Computed values

CoCu5 [P4/mmm] | hybrid DFT (HSE06) | calculated band gap: 0.00 eV
AgCu2Al [P4/mmm] | hybrid DFT (HSE06) | calculated band gap: 0.00 eV
Ti2Zn2Sn [Cmmm] | HSE03 | calculated band gap: 0.00 eV
Cs2NaGaF6 [Fm-3m] | DFT (r2SCAN) | calculated band gap: 7.18 eV
MgHgS2 [R-3m] | hybrid DFT (HSE06) | calculated band gap: 2.51 eV
Hf3Ge3N8 [R-3m] | hybrid DFT (HSE06) | calculated band gap: 2.51 eV
Ti3InC [Cmmm] | hybrid DFT (HSE06) | calculated band gap: 0.00 eV
Sc2ZrPdPt2 [C2/c] | hybrid DFT (HSE06) | calculated band gap: 0.00 eV
W2Mo [Cmmm] | hybrid DFT (HSE06) | calculated band gap: 0.00 eV
MoGa [Cmcm] | hybrid DFT (HSE06) | calculated band gap: 0.00 eV
Ge2ClF5 [I4mm] | DFT (PBEsol) | calculated band gap: 2.91 eV
Ta2Ru [I4/mmm] | HSEsol | calculated band gap: 0.00 eV